low-density amorphous InGaZnO4 (5.24 g/cm³), O atom (of a hydroxyl; neighbours Ga at 1.94 Å (which has 4 O), Zn at 2.11 Å (4 O), In at 2.24 Å (6 O); H at 0.974 Å; 0.97 Å from the defect) at interstitial H (charge +1; as a hydroxyl; nearest metals Ga at 2.3 Å, Zn at 2.6 Å, In at 2.6 Å, Zn at 3.1 Å and Zn at 3.4 Å), 1 eV smearing, energy calibration from the experimental ZnO peak position
functional: r²SCAN with a full core hole
remark: not checked against measurements; a learned potential made the glass
O K-edge σ_abs at peak 1 of 2: 2.08 Mb
O K-edge XAS intensity at the top of peak 2 of 2 (as a cross section): 0.67 Mb

In-Ga-Zn oxide (amorphous, 1:4:1 metal atomic ratio), O atom (neighbours Ga at 1.84 Å (which has 4 O), Ga at 1.87 Å (4 O), Ga at 2.04 Å (6 O)), quenched, defect-free, sample ID 3, 1 eV broadening applied, energy calibrant: measured ZnO peak
functional: r²SCAN with half a core hole
remark: not checked against measurements; a learned potential made the glass
O K-edge σ_abs at peak 1 of 2: 1.35 Mb
O K-edge XAS intensity at the top of peak 2 of 2 (as a cross section): 1.02 Mb